Simulation summary

At the PBE+D4 level, Bi2Rb (I41/amd) shows a density of electronic states g(E) within roughly 0.4 eV on either side of the Fermi level of 0.541 states/eV per atom.
At the GFN1-xTB (tight binding) level, neutral carbon at an interstitial site in R8 Ge (32-site supercell) shows a density of electronic states g(E) within roughly 0.4 eV on either side of the Fermi level of 0.181 states/eV per atom.
At the rSCAN level, Zr3N2 (C2/m) shows a density of electronic states g(E) within roughly 0.4 eV on either side of the Fermi level of 0.443 states/eV per atom.
According to PBE, an indium-on-zinc substitution in Zn2PdTi (P4/mmm) (In doping level: 6.25%) has a density of electronic states g(E) within roughly 0.4 eV on either side of the Fermi level of 0.743 states/eV per atom.
At the r2SCAN level, PtNiAs4 (P21/c) shows a density of electronic states g(E) within roughly 0.4 eV on either side of the Fermi level of 0.155 states/eV per atom, a Hill-averaged shear modulus G_H of 87.23 GPa, a Young's modulus (Voigt–Reuss–Hill average) of 215.7 GPa, an energy relative to the composition-weighted average of PtAs2 and NiAs2 in their Pa-3 forms of 14.18 meV per atom, a Hill-averaged Poisson ratio of 0.236 and a longitudinal sound velocity v_l (polycrystalline) of 5.299 km/s.
According to LDA, a copper-on-manganese substitution in a sheet of Ga2MnS4 (1/4 substitution) has a density of electronic states g(E) within roughly 0.4 eV on either side of the Fermi level of 0.295 states/eV per atom, a spin polarization around the Fermi energy of 38.22 %, a net μ_spin per cell of 12.83 μB and a maximum site-projected spin moment of 4.144 μB.
According to PBE, a bismuth-on-tin substitution in A15 SnNb3 (1/8 substitution) (remark: doubtful) has a density of electronic states g(E) within roughly 0.4 eV on either side of the Fermi level of 1.000 states/eV per atom.
According to PBE, neutral hydrogen at an interstitial site in PtCoSi2 (Pmn21) (32-site supercell) has a density of electronic states g(E) within roughly 0.4 eV on either side of the Fermi level of 0.248 states/eV per atom.
At the PBEsol level, a nitrogen-on-carbon substitution in Si4GeC3 (P-43m) (1/12 substitution) shows a density of electronic states g(E) within roughly 0.4 eV on either side of the Fermi level of 0.070 states/eV per atom.
According to LDA, MnP-type NiGe(0 1 0) (5.2 Å thick film) has a density of electronic states g(E) within roughly 0.4 eV on either side of the Fermi level of 0.576 states/eV per atom.
According to PBEsol, an aluminum-on-silicon substitution (site 3 of 4) in NiPt2TiSi4 (Pm) (Al doping level: 25%) has a density of electronic states g(E) within roughly 0.4 eV on either side of the Fermi level of 0.478 states/eV per atom.
According to r2SCAN, MoTe2 (P21/m) has a density of electronic states g(E) within roughly 0.4 eV on either side of the Fermi level of 0.324 states/eV per atom.
At the PBEsol level, ordered Sn0.5Ge0.5 (P3m1) shows a density of electronic states g(E) within roughly 0.4 eV on either side of the Fermi level of 0.139 states/eV per atom.
According to r²SCAN+SOC, a tin-on-tungsten substitution (site 1 of 2) in W2VN3 (Amm2) (Sn doping level: 10%) has a density of electronic states g(E) within roughly 0.4 eV on either side of the Fermi level of 0.456 states/eV per atom.
At the SCAN level, Sn4Au (C2/c) shows a density of electronic states g(E) within roughly 0.4 eV on either side of the Fermi level of 0.388 states/eV per atom.
At the r2SCAN level, a neutral hafnium vacancy in B1 HfN (32-site supercell) shows a density of electronic states g(E) within roughly 0.4 eV on either side of the Fermi level of 0.277 states/eV per atom.